DFT results

Formula; Space group; Method; Atomic volume [Å^3/atom]
hexagonal RhB; P6̄m2; MS2; 10